{"compound": "C₂Mn₅ScSn₂", "space_group": "I4/mmm, tetragonal", "system": "+1.5% biaxial strain in (110), no Poisson relaxation", "method": "GGA-PBE", "magnetic moment per atom [μB/atom]": 1.59}